Task: estimate the r2SCAN meta-GGA result for MgWO4 [I41/a] (remark: doubtful).
Answer: harmonic mean of the directional hole effective masses 1.870 m₀

Q: What does HSE06 hybrid DFT give for C2GaSTi4 [P-6m2]?
A: The D(E) averaged from about 0.4 eV below to about 0.4 eV above EF is 0.236 states/eV per atom.

Task: estimate the HISS result for a slab cut parallel to the (11-20) plane of Co3PtRh (about 8 Å thick, with Ir for the outermost Rh).
Answer: magnetization M 1.57 Bohr magnetons per atom

Q: What does GGA-PBEsol give for a Ga(Au) center in AuMg2Pd9 [P4/mmm] (1 in 4)?
A: The D(E) averaged from about 0.4 eV below to about 0.4 eV above EF is 0.844 states/eV per atom.

Q: What does EAM (force field) give for AgAu3Pd4Pt [Imm2]?
A: The G_VRH is 40.06 GPa, the E_VRH is 111.5 GPa, the highest phonon frequency at q = 0 for the cell used in the calculation is 168.7 cm-1, the E_mix (ref. PtPd4Ag4 and PtPd4Au4, both I4/mmm) is -5.313 meV per atom, the Poisson's ratio νH in the Hill approximation is 0.391 and the isotropic aggregate VP is 3.794 km/s.

Task: estimate the r2SCAN meta-GGA result for CrMo5P4Zr [Amm2] (remark: doubtful).
Answer: formation enthalpy -0.62 eV/atom

Task: estimate the GGA-PBEsol result for the (100) facet of Pd3Te2 [Cmcm] (7.8 Å film).
Answer: specific surface energy 0.70 J/m2

Q: What does optB88-vdW give for Sb2Ti6V [P-62m]?
A: The D(E) averaged from about 0.4 eV below to about 0.4 eV above EF is 1.076 states/eV per atom.

Task: estimate the HSE06 hybrid DFT result for the (10-11) surface of MgBe2N2 [P-3m1] (11.4 Å film).
Answer: computed energy band gap 3.71 eV

Q: What does r2SCAN meta-GGA give for GaOTi3 [Cmcm]?
A: The D(E) averaged from about 0.4 eV below to about 0.4 eV above EF is 0.625 states/eV per atom.

Task: estimate the HSE06 hybrid DFT result for a N(S) center in CrS2Sn [P-1] (1 in 16) (remark: doubtful: it includes the strain energy of another functional's geometry).
Answer: energy of substitution 6.02 eV

Q: What does r2SCAN meta-GGA give for Al4La2NiPt3 [P-4m2]?
A: The length of lattice vector a is 4.353 angstrom and the c is 10.09 angstrom.